When an Al atom (bonded to 2 C and Cl, and to N of the surface) of intact adsorbed AlMe2Cl on clean GaN(10-10) (coverage 1.01 per nm²) is calculated with r2SCAN ΔSCF on r2SCAN+rVV10 geometries (remark: its lab check passed, but had no case like this; its calibration, in a metal, may not carry over; at best metastable, as a reacted form is lower), the binding energy E<sub>b</sub> of the aluminum 2p3/2 level with respect to the vacuum level of the surface without adsorbates (calibrated to one measured line) is 77.92 eV.

We ran HSE06 ΔSCF on r2SCAN+rVV10 geometries on a surface Al atom (bonded to F and 3 N; 1.7 Å below the adsorbate-free surface's top heavy atom; one of 3 alike) beside intact adsorbed pyridine on AlN(0001) surface with three F atoms per four surface Al atoms (coverage 1.00 per nm²) (remark: its lab check passed, but had no case like this; the slab has an unscreened polarization field; the slab's own field lowers the top's lines by roughly 0.55 eV against the substrate's; its calibration, in a metal, may not carry over; a bond of the surface opens) and found that its binding energy E<sub>b</sub> of the aluminum 2p3/2 level with respect to the vacuum level of the surface without adsorbates (calibrated to one measured line) is 79.77 eV.

When a surface Al atom (bonded to 5 O; 1.4 Å below the adsorbate-free surface's top heavy atom; one of 2 alike) beside reacted MoCl5 (turned into Cl5HMoO (with OH from the slab, with no bond to the surface)) on hydroxylated α-Al<sub>2</sub>O<sub>3</sub> (0001) facet with bridge-bonded OH at a surface concentration of 15.3/nm² (coverage 0.73 per nm²) is calculated with r2SCAN ΔSCF on r2SCAN+rVV10 geometries (remark: its lab check passed, but had no case like this; its calibration, in a metal, may not carry over; other products may be lower), the binding energy E<sub>b</sub> of the aluminum 2p3/2 level with respect to the vacuum level of the surface without adsorbates (calibrated to one measured line) is 77.93 eV.

When an Al atom (in CH3AlCl; bonded to C and Cl, and to 2 Cl of the surface) of reacted AlMe2Cl (split into CH3AlCl2 (with Cl from the slab, on Cl) and CH3 (on Si)) on α-cristobalite SiO2(101) with 4.9 Cl per nm² (coverage 0.61 per nm²) is calculated with PBEsol ΔSCF on r2SCAN+rVV10 geometries (remark: its lab check passed, but had no case like this; its calibration, in a metal, may not carry over; other products may be lower), the binding energy E<sub>b</sub> of the aluminum 2p3/2 level with respect to the vacuum level of the surface without adsorbates (calibrated to one measured line) is 80.02 eV.

We ran r2SCAN ΔSCF on r2SCAN+rVV10 geometries on an Al atom (in C4H10Al; bonded to 2 C, and to 2 O of the surface) of reacted AlEt3 (split into C4H10Al (on Cu and O) and C2H5O (with O from the slab, with no bond to the surface)) on clean Cu<sub>2</sub>O(111) (coverage 0.81 per nm²) (remark: its lab check passed, but had no case like this; another termination may be more stable; the surface is metastable, as it has a lower form; its calibration, in a metal, may not carry over; other products may be lower) and found that its binding energy E<sub>b</sub> of the aluminum 2p3/2 level with respect to the vacuum level of the surface without adsorbates (calibrated to one measured line) is 78.37 eV.

When an Al atom (in C2H5Al; bonded to C, and to 3 O of the surface) of the adsorbed product of the step O-H* + O-AlEt2* → (O)2AlEt* + C2H6 (earlier: AlEt3 monomer binds at O-H and loses Et as C2H6) on amorphous Ta<sub>2</sub>O<sub>5</sub> with 4.7 OH groups/nm² (coverage 0.79 per nm²) is calculated with r2SCAN ΔSCF on r2SCAN+rVV10 geometries (remark: its lab check passed, but had no case like this; one small patch, and a learned potential made the glass; the surface is metastable, as it has a lower form; its calibration, in a metal, may not carry over; the product may have lower forms), the binding energy E<sub>b</sub> of the aluminum 2p3/2 level with respect to the vacuum level of the surface without adsorbates (calibrated to one measured line) is 78.40 eV.

We ran PBEsol ΔSCF on r2SCAN+rVV10 geometries on an Al atom (bonded to 3 C, and to O of the surface) of intact adsorbed AlEt3 on clean MgO(100) (coverage 0.71 per nm²) (remark: its lab check passed, but had no case like this; its calibration, in a metal, may not carry over) and found that its binding energy E<sub>b</sub> of the aluminum 2p3/2 level with respect to the vacuum level of the surface without adsorbates (calibrated to one measured line) is 76.54 eV.

When a surface Al atom (bonded to 8 Al, and to Co of the adsorbate; 0.2 Å above the adsorbate-free surface's top heavy atom; one of 2 alike) beside the adsorbed product of the step CCTBA → CO* + C11H10Co2O5* (CCTBA dissociates at its Co-C bond) on bare (111)-oriented aluminum surface (coverage 0.91 per nm²) is calculated with r2SCAN ΔSCF on r2SCAN+rVV10 geometries (remark: its lab check passed, but had no case like this; the product may have lower forms), the Al 2p3/2 BE (vs. E<sub>F</sub>, one-point calibration to experiment) is 72.83 eV, the XPS chemical shift of Al 2p3/2 from the substrate component is 0.18 eV, the initial-state component of the Al 2p3/2 binding energy shift with respect to the substrate line is 0.21 eV and the final-state relaxation term in BE(Al 2p3/2) − BE(substrate Al 2p3/2) is -0.03 eV.

When an Al atom (in C2H6Al; bonded to 2 C, and to 3 Co of the surface) of the adsorbed product of the step AlMe3 → AlMe2* + Me* on bare (0001)-oriented cobalt surface (coverage 1.19 per nm²) is calculated with r2SCAN ΔSCF on r2SCAN+rVV10 geometries (remark: its lab check passed, but had no case like this; its calibration, in a metal, may not carry over; the product may have lower forms), the Al 2p3/2 BE (vs. E<sub>F</sub>, one-point calibration to experiment) is 72.18 eV.

When an Al atom (bonded to 3 N of the surface) of reacted AlMe2(OiPr) (split into Al (on N), 2 × CH3 (on Si) and C3H7O (on Si)) on clean β-Si<sub>3</sub>N<sub>4</sub>(0001) surface (coverage 0.67 per nm²) is calculated with HSE06 ΔSCF on r2SCAN+rVV10 geometries (remark: its lab check passed, but had no case like this; the surface is metastable, as it has a lower form; its calibration, in a metal, may not carry over; other products may be lower), the binding energy E<sub>b</sub> of the aluminum 2p3/2 level with respect to the vacuum level of the surface without adsorbates (calibrated to one measured line) is 80.37 eV.